Calculated properties

K<sub>3</sub>Cu<sub>3</sub>As<sub>2</sub> [#166] | HSE | theoretical least direct gap: 2.05 eV | theoretical band gap with spin-orbit coupling: 2.02 eV
Ba<sub>6</sub>AsSe<sub>2</sub>I<sub>3</sub> [#12] | r2SCAN+rVV10 | nearest neighbours (Ba–As): 3.21 Å | nearest neighbours (Ba–Se): 3.25 Å | nearest neighbours (Ba–I): 3.56 Å
Rb<sub>2</sub>PuTa<sub>2</sub>O<sub>7</sub> [#139] | r2SCAN+U | unscreened plasma energy of free electrons: 2.04 eV | lowest plasmon: 1.41 eV | width of clear window above plasmon: 3.68 eV | sunlight absorbed by an opaque piece: 80 % | daylight through a 10 nm film: 93 % | mean interband ε2 from 800 to 2500 nm: 1.7
La8SiP3Cl4 [R-3m] | r2SCAN+rVV10 | electrons per atom (filled shells, La 5d): 2.1 | band centre from the Fermi level (filled shells, La 5d): -2.60 eV | electrons per atom (filled shells, La 4f): 0.2 | band centre from the Fermi level (filled shells, La 4f): -2.17 eV | electrons per atom (filled shells, Si 3p): 2.9 | band centre from the Fermi level (filled shells, Si 3p): -1.69 eV
BiHg<sub>2</sub>I<sub>2</sub> [#2] | r2SCAN+rVV10 | theoretical least direct gap with spin-orbit coupling: 1.52 eV
Nd2SnS5 [Pbam] | r²SCAN | bulk over shear modulus: 1.98 | longitudinal sound speed: 4.89 km/s | transverse sound speed: 2.69 km/s | mean sound speed: 2.99 km/s | Debye temperature: 317 K | minimum lattice thermal conductivity: 0.72 W/(m K)
C4H7N2O3PZn [P212121] | r2SCAN+rVV10 shifted to the HSE06 gap | onset of direct absorption at 1 per μm: 6.04 eV | theoretical onset above band gap: 0.00 eV | onset of direct absorption at 10 per μm: 6.07 eV | direct absorption at 589 nm: 0.00 per μm | efficiency of an ideal solar cell 0.5 μm thick by direct absorption: 0.0 %
EuRu<sub>4</sub>P<sub>12</sub> [#204] | r2SCAN+U | mean spins with what they induce (Eu): 6.92 μB